Computed values

FeSi-type ruthenium monosilicide, under uniaxial strain of +1% in the [110] direction, other dimensions fixed
functional: DFT (PBEsol)
remark: without LO-TO splitting
ω_max(Γ): 444 cm-1

Y2BiSbS6 (Pm)
functional: AK13
remark: doubtful
electron effective mass m*: 0.90 mₑ

Rb2MgI2Cl2 (I4/mmm)
functional: DFT-LDA
remark: doubtful: the cell and its end members may not have kept one structure
ΔE_mix vs. I4/mmm Rb2MgI4 and I4/mmm Rb2MgCl4: 93.67 meV/atom

Sr2LaNbO6 (R-3)
functional: r2SCAN meta-GGA
remark: without LO-TO splitting
ω_max(Γ): 757 cm-1

Lu2Sc2N2O3 (Cm)
functional: DFT (PBEsol)
mean atomic volume: 13.2 A^3/atom

KHf2N3 (P-3m1)
functional: PET-OMat-S (machine-learned potential)
remark: without LO-TO splitting
ω_max(Γ): 613 cm-1

FePd5 (P-62m)
functional: SevenNet-l3i5 (machine-learned potential)
bulk modulus B0: 169 GPa

LaIrP (I4_1md)
functional: r2SCAN+SOC
heat of formation: -1.32 eV atom⁻¹

Mg2PtZn (P4/mmm)
functional: PET-MAD-S 1.6 (machine-learned potential)
heat of formation: -0.54 eV atom⁻¹

AgB (P-3m1)
functional: SevenNet-l3i5 (machine-learned potential)
heat of formation: 0.37 eV atom⁻¹

MgSc2O (R-3m)
functional: optB86b-vdW
mean atomic volume: 17.1 A^3/atom

CsHf2N3 (P-3m1)
functional: PET-OMat-S (machine-learned potential)
heat of formation: -1.32 eV atom⁻¹